First-principles data

| Crystal | Space group | Case | Theory | Result |
|---|---|---|---|---|
| TaMoS4 | Pm | - | PBE+D3(BJ) | volume 17.8 Å³/atom |
| β-Ga2O3 | C2/m | (100) surface, 12.1 Å film | r2SCAN meta-GGA | ionization energy 7.39 eV |